DFT results

PBEsol on HSE06 geometries gives a Ga atom occupying a Zr lattice site in monoclinic zirconia in P21/c, No. 14 (charge 0, spin 1/2, about C1 symmetry, nucleus: Zr with 7 O at 2.05 to 2.29 Å, 2.29 Å from the atom with the most spin) (remark: a lower, rearranged state exists) a ⁹¹Zr quadrupole coupling constant C_Q of -32.1 MHz and a Voronoi spin population of the atom of -0.011 electrons.
DFT-HSE06 predicts that a Zr monovacancy next to a P atom occupying a Si lattice site in zircon (ZrSiO4) (charge 0, spin 1/2, about C1 symmetry, nucleus: Zr with 8 O at 2.12 to 2.28 Å, 4.22 Å from the atom with the most spin) (remark: this charge is never the stable one) has a ⁹¹Zr quadrupole coupling constant C_Q of 13.3 MHz, a η of 0.87 and a Voronoi spin population of the atom of 0.000 electrons.
DFT-HSE06 gives an O monovacancy next to a Si atom occupying a Hf lattice site in HfZrO4 (HZO) in Pc, No. 7 (polar orthorhombic phase, Hf and Zr in alternate (001) planes, charge +1, spin 1/2, on the O site with 2 Hf and 2 Zr at a mean 2.19 Å, about C1 symmetry, nucleus: Zr with 6 O at 2.04 to 2.26 Å, 3.49 Å from the atom with the most spin) (remark: not checked against measurements; this charge is never the stable one) a ⁹¹Zr quadrupole coupling constant C_Q of -53.3 MHz and a η of 0.20.